crystal & symmetry & system & method & result \\
\hline
KCd2 intermetallic & Fd-3m & wavelength: 800, thickness: 10 & GGA-PBEsol & yellowness b* 0.00; chroma C* 1; share of sunlight that a flat surface absorbs 24 %; transmittance of daylight through a film 10 nm thick 36 %; width of the hyperbolic range of photon energy 0.00 eV; contrast of the reflectance between polarisations at 800 nm 0 points \\
hafnium aluminum boride (HfAl2B6) & P6/mmm & wavelength: 555, thickness: 10 & GGA-PBEsol & yellowness b* 8; chroma C* 14; share of sunlight that a flat surface absorbs 45 %; transmittance of daylight through a film 10 nm thick 37 %; width of the hyperbolic range of photon energy 0.00 eV; contrast of the reflectance between polarisations at 555 nm 15 points \\
BaPd3Pt2 & P6/mmm & wavelength: 633, thickness: 10 & GGA-PBEsol & yellowness b* 4; chroma C* 5; share of sunlight that a flat surface absorbs 36 %; transmittance of daylight through a film 10 nm thick 22 %; width of the hyperbolic range of photon energy 0.00 eV; contrast of the reflectance between polarisations at 633 nm 16 points \\
Li5Ni3N3 & P-62m & wavelength: 633, thickness: 10 & GGA-PBE & yellowness b* 2; chroma C* 2; share of sunlight that a flat surface absorbs 54 %; transmittance of daylight through a film 10 nm thick 63 %; width of the hyperbolic range of photon energy 0.73 eV; contrast of the reflectance between polarisations at 633 nm 61 points \\